Simulation summary

| Compound | Space group | Method | Result |
|---|---|---|---|
| NaLi2RuH5 | Immm | r²SCAN shifted to the HSE06 gap | RI at 589 nm (along a) 2.02; refractive index along the b axis at 589 nm 2.06; refractive index along the c axis at 589 nm 2.13 |
| SrInAs | Pnma | HSE06 | calculated bandgap energy 0.00 eV |
| Rb4CuCd3F12 | I4/mmm | r²SCAN+U | n(Rb 4p) per atom summed over filled states 6.0; occupied Rb 4p band centre relative to the VBM -8.81 eV; n(Cu 3d) per atom summed over filled states 9.1; occupied Cu 3d band centre relative to the VBM -3.25 eV; n(Cd 4d) per atom summed over filled states 9.9; occupied Cd 4d band centre relative to the VBM -6.11 eV |
| K3Zr(SO4)F5·H2O | P2_1/c | HSE06 | calculated bandgap energy 7.30 eV |
| NaInI2 | R3m | r²SCAN+rVV10 | atomic volume 36.8 Å³/atom |
| NbV3Te8 | Cm | r²SCAN+rVV10 | shear modulus 15.8 GPa; E-modulus 40.4 GPa; Poisson's ratio 0.28; volumetric mass density 6.49 g/cm³; B 27.5 GPa; elastic anisotropy index Aᵁ 1.3 |
| RbInS2 | C2/c | HSE06 | calculated bandgap energy 3.28 eV |
| LaNi3P2 | C2/m | r²SCAN | avg. Bader charge (La) 1.52 e; avg. Bader charge (Ni) 0.02 e; avg. Bader charge (P) -0.79 e |
| YBiRu2O7 | Imma | r²SCAN | n(Y 4d) per atom summed over filled states 1.1; occupied Y 4d band centre relative to the VBM -4.88 eV; n(Bi 6s) per atom summed over filled states 1.8; occupied Bi 6s band centre relative to the VBM -9.38 eV; n(Bi 6p) per atom summed over filled states 1.2; occupied Bi 6p band centre relative to the VBM -5.43 eV |
| Tb2Ni12As7 | P-6 | r²SCAN | shear modulus 53.9 GPa; E-modulus 145 GPa; Poisson's ratio 0.35; volumetric mass density 9.02 g/cm³; B 160 GPa; elastic anisotropy index Aᵁ 0.06 |
| CrPd6Pt | P4/mmm | r²SCAN | modulus of the Cr atomic spin moment with SO coupling 3.29 μ_B; modulus of the Pt atomic spin moment with SO coupling 0.24 μ_B |
| Ba4AlBi4 | P4_2/nmc | r²SCAN+rVV10 | calculated bandgap energy 0.00 eV |
| Li4CaBi2 | R-3m | r²SCAN | atomic volume 23.2 Å³/atom |
| Rb3P6N11 | P4_132 | r²SCAN | elastic stiffness constant C11 145 GPa; elastic stiffness constant C12 31.6 GPa; elastic stiffness constant C44 60.9 GPa |
| Y2SnSi2 | P4/mbm | r²SCAN | resistivity × MFP, worst axis 22.2 ×10⁻¹⁶ Ω m² |
| Y3Si5 | Fdd2 | r²SCAN | optical dielectric constant (real part, 633 nm) 6.4; imaginary part of the dielectric function at 633 nm 23 |
| LaMgIn | P-62m | r²SCAN | d_NN(Mg–In) 3.05 Å; d_NN(La–In) 3.36 Å |
| La8CoNiIr2 | Cmmm | r²SCAN | n(Ni 3d) per atom summed over filled states 8.8; centre of gravity of the occupied Ni 3d states with respect to the Fermi energy -2.30 eV; n(Ir 5d) per atom summed over filled states 7.9; centre of gravity of the occupied Ir 5d states with respect to the Fermi energy -3.02 eV |
| Mg4In5Bi | Pmmm | r²SCAN | heat of formation -0.06 eV/atom |
| Ba3AgRu2O9 | P-3m1 | HSE06 | calculated bandgap energy 0.00 eV |
| Sr2CaIn2Bi4 | C2/m | r²SCAN+rVV10 | electric field gradient (EFG) V_zz at strontium nuclei 1.49 ×10²¹ V/m²; strontium electric field gradient (EFG) asymmetry parameter 0.27; abs(C_Q) for Sr 11.0 MHz; Sr NQR frequency ν_NQR (highest line) 1.82 MHz; electric field gradient (EFG) V_zz at calcium nuclei 1.24 ×10²¹ V/m²; calcium electric field gradient (EFG) asymmetry parameter 0.87 |
| quadruple perovskite YCu3Co4O12 | - | r²SCAN+U | heat of formation -1.33 eV/atom |
| ScIn | P4/mmm | r²SCAN | plasma frequency ω_p 3.97 eV; square root of the mean-square Fermi velocity 4.93 ×10⁵ m/s; product of electrical resistivity ρ and carrier mean free path λ 17.3 ×10⁻¹⁶ Ω m²; minimum unscreened plasma frequency 3.80 eV; max. plasma freq. 4.05 eV; resistivity–mean free path product along the best axis 16.6 ×10⁻¹⁶ Ω m² |
| KNa2TlI4 | P2/m | r²SCAN+rVV10 | electric field gradient (EFG) V_zz at potassium nuclei -0.55 ×10²¹ V/m²; potassium electric field gradient (EFG) asymmetry parameter 0.04; abs(C_Q) for K 0.807 MHz; K NQR frequency ν_NQR (highest line) 0.404 MHz; electric field gradient (EFG) V_zz at thallium nuclei -2.53 ×10²¹ V/m²; thallium electric field gradient (EFG) asymmetry parameter 0.14 |
| Na4Al3Si3O12Br | P-43n | HSE06 | calculated bandgap energy 6.08 eV |
| Sc4Cu2AuAl | R-3m | r²SCAN | shear modulus 40.0 GPa; E-modulus 105 GPa; Poisson's ratio 0.32; volumetric mass density 6.02 g/cm³; B 95.6 GPa; elastic anisotropy index Aᵁ 0.95 |
| MoFeSi | F-43m | r²SCAN | PDOS(E_F) of molybdenum 4d orbitals per eV per atom of Mo 0.023; PDOS(E_F) of iron 3d orbitals per eV per atom of Fe 0.070; PDOS(E_F) of silicon 3p orbitals per eV per atom of Si 0.010 |
| Nb4Ni4Si7 | I4/mmm | r²SCAN | density of electronic states at ε_F 0.43 per eV per atom |
| CrV3Se6 | P-1 | r²SCAN | elastic stiffness constant C11 115 GPa; elastic stiffness constant C12 45.4 GPa; elastic stiffness constant C13 40.6 GPa; elastic stiffness constant C22 111 GPa; elastic stiffness constant C23 37.2 GPa; elastic stiffness constant C33 87.6 GPa |
| Y5IrS4 | I4/mmm | r²SCAN | mean atoms-in-molecules (AIM) basin volume for Y 15.2 Å3; mean atoms-in-molecules (AIM) basin volume for Ir 32.6 Å3; mean atoms-in-molecules (AIM) basin volume for S 27.4 Å3 |
| Ho8CoGa3 | P6_3mc | r²SCAN | plasma frequency ω_p 0.21 eV; square root of the mean-square Fermi velocity 1.73 ×10⁵ m/s |
| BaSr2Al5 | P6_3/mmc | r²SCAN | electric field gradient (EFG) V_zz at barium nuclei -1.67 ×10²¹ V/m²; barium electric field gradient (EFG) asymmetry parameter 0.00; abs(C_Q) for Ba 9.51 MHz; Ba NQR frequency ν_NQR (highest line) 4.76 MHz; electric field gradient (EFG) V_zz at strontium nuclei 1.17 ×10²¹ V/m²; strontium electric field gradient (EFG) asymmetry parameter 0.00 |